Calculated properties

ZnCdTe₂ (110) (No. 122) (d_slab = 8.9 Å) was studied in MACE-MPA-0 (machine-learned potential), where its surface energy equals 0.18 J/m².

Within GGA-PBE, SrCaTi₂O₆ (100) (No. 121) (d_slab = 10.8 Å) is found to have a conduction band minimum below the vacuum level of 3.76 eV.

Within DFT-LDA, CaF2-type CoSi₂ is found to have a unit cell dimension a of 5.285 Å, a density of 5.178 g/cm³, a mean nearest-neighbor separation of 2.289 Å and a minimum atomic pair distance r_min of 2.289 Å. In the lab, it shows a = 5.356 Å (CaF2 structure, 298 K) and a density of 4.94 g/cm³ (cubic, theoretical density).

HfSiSn₂O₈ (No. 71) was studied in SevenNet-0 (machine-learned potential), where its bulk modulus B_0 equals 194 GPa.